DFT results

GaN(10-10), with one F on each top Ga and one H on each top N, surface F atom (bonded to Hf of the adsorbate; accepting an H bond from N; 0.8 Å above the adsorbate-free surface's top heavy atom) beside reacted HfCl4 (turned into Cl4FHf (with F from the slab, on F and Ga)), coverage 1.01 per nm² | r²SCAN+rVV10 (remark: other products may be lower) | r(F_surf–Hf_ads) 1.95 Å | acceptor···H separation in the H bond accepted from N–H 2.17 Å